Computed values

CaGe4O9 (space group C2)
functional: r2SCAN+rVV10
bulk modulus: 131 GPa

KN5 (space group Pnma)
functional: r2SCAN
bulk modulus: 18 GPa

Bi4Nb2O11 (space group P-1)
functional: r2SCAN
bulk modulus: 78 GPa

Cu4TiSe4 (space group P-43m)
functional: r2SCAN
bulk modulus: 72 GPa

SbAsTe3 (space group C2/m)
functional: r2SCAN+rVV10
bulk modulus: 25 GPa

CaBi2O6 (space group P-31m)
functional: r2SCAN
bulk modulus: 91 GPa

In3VO6 (space group R3)
functional: r2SCAN+U
bulk modulus: 186 GPa

Y2AgAl3 (space group R-3m)
functional: r2SCAN
bulk modulus: 85 GPa

Mn3Fe (space group Immm)
functional: r2SCAN
bulk modulus: 91 GPa

InO (space group I4/mmm)
functional: r2SCAN+rVV10
bulk modulus: 99 GPa

Cd5Se4S (space group Imm2)
functional: r2SCAN+rVV10
bulk modulus: 56 GPa

Y4ZnTe3 (space group Pm-3m)
functional: r2SCAN+rVV10
bulk modulus: 65 GPa

Y2SbTe (space group P4/mmm)
functional: r2SCAN
bulk modulus: 66 GPa

AuAl (space group P21/m)
functional: PBEsol
bulk modulus: 120 GPa

Sr3Cr2S6 (space group R-3c)
functional: r2SCAN
bulk modulus: 63 GPa

alpha-Sr2Cu(BO3)2
functional: r2SCAN+U
bulk modulus: 86 GPa

roterbärite (BiCuPdSe3)
functional: r2SCAN
bulk modulus: 47 GPa

PbBrF (space group P4/nmm)
functional: r2SCAN
bulk modulus: 38 GPa

CuMnPO4 (space group Cmcm)
functional: r2SCAN+U
bulk modulus: 135 GPa

LiBaSb (space group P63/mmc)
functional: r2SCAN+rVV10
bulk modulus: 34 GPa

η-carbide W4Ni2C
functional: r2SCAN
bulk modulus: 329 GPa

Ni3GeS4 (space group C2)
functional: r2SCAN
bulk modulus: 83 GPa

Li2Sr2Zn (space group Immm)
functional: r2SCAN+rVV10
bulk modulus: 17 GPa

Ba3Zn2Sb4 (space group C2/m)
functional: r2SCAN+rVV10
bulk modulus: 38 GPa